Computed values

crystal & symmetry & theory & formation energy per atom [eV/atom] \\
\hline
Sc$_4$PN$_3$ & Pm-3m, cubic & r²SCAN & -1.7 \\
Zr$_2$Te & P-3m1, trigonal & r²SCAN & -0.6 \\